crystal & system & functional & remark & result \\
\hline
bare Ru(0001) surface & tetrakis(dimethylamido)hafnium adsorbed on a full inhibitor layer of butyl(dimethylamino)dimethylsilane (bound by SiMe2(nBu)(NMe2) → SiC8H20N* + ½ H2; 1.9 per nm²), less one molecule per cell,, 10 Pa gas pressure, 1.57 nm² cell & transition-state theory on r2SCAN+rVV10 & not checked against measurements; the inhibitors move aside, over an unknown barrier; with estimated vibrations & log10 of the equilibrium fractional coverage by the intact molecule at 250 °C, ignoring reactions 0.0 \\
amorphous SiO2 with 4.1 OH per nm² & bis(N,N'-diisopropylacetamidinato)manganese adsorbed on a full inhibitor layer of (dimethylamino)trimethylsilane (bound by SiMe3(NMe2) + H* → SiC3H9* + C2H7N; 2.8 per nm²), less one molecule per cell,, 1.45 nm² cell, gas at 10 Pa & transition-state theory on HSE06-D3(BJ)//r2SCAN+rVV10 & not checked against measurements; crowded by its periodic images; one patch of a glass that a learned potential made; the slab has a lower form; with estimated vibrations & log10 of the equilibrium fractional coverage by the intact molecule at 250 °C, ignoring reactions -7.7 \\
bare W(110) & H2O adsorbed on a full inhibitor layer of butyl(dimethylamino)dimethylsilane (bound by SiMe2(nBu)(NMe2) → SiC8H20N* + ½ H2; 2.0 per nm²), 1.48 nm² cell, gas at 10 Pa & transition-state theory on optB88-vdW//r2SCAN+rVV10 & r2SCAN+rVV10 missed its lab check on layers' densities and losses & log10 of the equilibrium fractional coverage by the intact molecule at 250 °C, ignoring reactions -9.5 \\
bare Cu(111) surface & dicarbonyl(cyclopentadienyl)cobalt adsorbed on a full inhibitor layer of acetylacetone (enol) (bound by Hacac → C5H7O2* + ½ H2; 2.7 per nm²), 10 Pa gas pressure, 1.48 nm² cell & transition-state theory on rev-vdW-DF2//r2SCAN+rVV10 & not checked against measurements; the inhibitors move aside, over an unknown barrier; with estimated vibrations & log10 of the equilibrium fractional coverage by the intact molecule at 250 °C, ignoring reactions -10.5 \\
amorphous HfO2 with 6.7 F per nm² & MoCl5 adsorbed on a full inhibitor layer of butanethiol (bound by BuSH + F* → C4H9S* + HF; 4.2 per nm²), 1.19 nm² cell, gas at 10 Pa & transition-state theory on r2SCAN+rVV10 & not checked against measurements; one patch of a glass that a learned potential made; the slab has a lower form; with estimated vibrations & log10 of the equilibrium fractional coverage by the intact molecule at 400 °C, ignoring reactions -7.8 \\
OH-terminated amorphous Al$_{2}$O$_{3}$ (7.2 OH nm⁻²) & H2O adsorbed on a full inhibitor layer of acetylacetone (enol) (bound by Hacac + OH* → C5H7O2* + H2O; 3.6 per nm²), 10 Pa gas pressure, 1.11 nm² cell & transition-state theory on optB88-vdW//r2SCAN+rVV10 & r2SCAN+rVV10 missed its lab check on layers' densities and losses; one patch of a glass that a learned potential made; the slab has a lower form & log10 of the equilibrium fractional coverage by the intact molecule at 250 °C, ignoring reactions -4.0 \\
OH-terminated hexagonal La$_{2}$O$_{3}$(0001) at a coverage of 10.0 OH nm⁻² & MoF6 adsorbed, 10 Pa gas pressure, 1.20 nm² cell & transition-state theory on HSE06-D3(BJ)//r2SCAN+rVV10 & not checked against measurements; includes a surface proton's move; the slab has a lower form; the surface has many forms, and lower ones may exist & log10 of the equilibrium fractional coverage by the intact molecule at 250 °C, ignoring reactions 0.0 \\
amorphous RuO$_{2}$ film on Ru(0001) bearing 3.8 OH/nm² (model of the native oxide on Ru) & H2O adsorbed on a full inhibitor layer of acetic acid (bound by AcOH + OH* → C2H3O2* + H2O; 3.8 per nm²), 10 Pa gas pressure, 1.57 nm² cell & transition-state theory on r2SCAN+rVV10 & this method missed its lab check on layers' densities and losses; one patch of a glass that a learned potential made & log10 of the equilibrium fractional coverage by the intact molecule at 250 °C, ignoring reactions -0.6 \\